Calculated properties

MgLaPd₂Ge₂(101̄0) slab (space group P3̄m1), 7.5 Å thick layer by PBEsol+DMFT -> maximum long-time d-shell magnetic moment in the paramagnetic phase 0.015 Bohr magnetons, maximum equal-time d-shell moment 0.705 Bohr magnetons, quasiparticle mass renormalization 1.006
sodium hexatitanate (Na₂Ti₆O₁₃) (space group C2/m) by PBEsol+DMFT -> maximum long-time d-shell magnetic moment in the paramagnetic phase 0.000 Bohr magnetons, maximum equal-time d-shell moment 1.185 Bohr magnetons
Ni₈Ga₂Sb(001) slab (space group C2/m), 5.5 Å thick layer by PBEsol+DMFT -> maximum long-time d-shell magnetic moment in the paramagnetic phase 0.378 Bohr magnetons, maximum equal-time d-shell moment 1.007 Bohr magnetons, quasiparticle mass renormalization 1.895
MnCo₂CSn (space group P4/mmm), Ni_Co, substitution level 1/12 by PBEsol+DMFT -> maximum long-time d-shell magnetic moment in the paramagnetic phase 0.900 Bohr magnetons, maximum equal-time d-shell moment 2.117 Bohr magnetons
tellurantimony (antimony telluride), Ni_Sb, substitution level 1/14 by PBEsol+DMFT -> maximum long-time d-shell magnetic moment in the paramagnetic phase 0.581 Bohr magnetons, maximum equal-time d-shell moment 1.003 Bohr magnetons
CrPt2Pd (space group P4/mmm) by PBEsol+DMFT -> maximum long-time d-shell magnetic moment in the paramagnetic phase 3.520 Bohr magnetons, maximum equal-time d-shell moment 3.764 Bohr magnetons
Fe3Al (space group Immm) by PBEsol+DMFT -> maximum long-time d-shell magnetic moment in the paramagnetic phase 2.206 Bohr magnetons, maximum equal-time d-shell moment 2.534 Bohr magnetons
FeCo₃Ga₂(101) slab (space group P4/mmm), 5.4 Å thick layer by PBEsol+DMFT -> maximum long-time d-shell magnetic moment in the paramagnetic phase 2.519 Bohr magnetons, maximum equal-time d-shell moment 2.751 Bohr magnetons
A15 Nb₃Au, vanadium on the niobium site, 8.33% V-doped by PBEsol+DMFT -> maximum long-time d-shell magnetic moment in the paramagnetic phase 1.137 Bohr magnetons, maximum equal-time d-shell moment 2.166 Bohr magnetons
Ru₂Ni₃Cu₂ (space group R3̄m), Au_Ni (next to 12 Ni), 16.7% Au-doped by PBEsol+DMFT -> maximum long-time d-shell magnetic moment in the paramagnetic phase 0.351 Bohr magnetons, maximum equal-time d-shell moment 1.575 Bohr magnetons
Ti₂RuFe₂IrZn₂ (space group P4̄m2) by PBEsol+DMFT -> maximum long-time d-shell magnetic moment in the paramagnetic phase 1.283 Bohr magnetons, maximum equal-time d-shell moment 2.065 Bohr magnetons, quasiparticle mass renormalization 1.896
CoNi₄Cu₅(100) slab (space group C2/m), 6.2 Å thick layer by PBEsol+DMFT -> maximum long-time d-shell magnetic moment in the paramagnetic phase 1.386 Bohr magnetons, maximum equal-time d-shell moment 1.758 Bohr magnetons, quasiparticle mass renormalization 3.291